DFT results

Compound  Symmetry  Functional  Calculated band-gap energy [eV]
Li₂GeIrO₆  P222₁, orthorhombic  HSE06  1.86
copper cobalt germanium sulfide  I4̄2m, tetragonal  r2SCAN  0.70
Bi4Te5  R3m  r2SCAN+rVV10  0.48
Ga2GeSi2Te3  R3m  HSE06  0.50
half-Heusler LiMgSb  F-43m  HSE06  1.66
Rh₄SbTe₃  P6̄m2, hexagonal  r2SCAN  0.00
YScMnNiIr  Pmmm  r2SCAN  0.00
Mn₅TeCl₉  P2₁2₁2, orthorhombic  HSE06  1.81
cobalt iron oxide CoFeO₃  R3c, rhombohedral  r2SCANh  2.63
copper magnesium oxide Cu₂Mg₂O₃  Pmm2, orthorhombic  r2SCAN  0.00
MnVO4  Imma  r2SCAN+U  1.58
Sr₂ScO₃Cl  C2/m, monoclinic  r2SCAN+rVV10  4.34
rhodium fluoride Rh₃F₄  P1, triclinic  r2SCAN  0.00
Cs2Se  P42/mnm  r2SCAN  1.37
bismuth protactinium oxide BiPaO₄  R3̄m, rhombohedral  HSE06  4.35
CaAl₄As₄S  P6₃mc, hexagonal  r2SCAN  1.83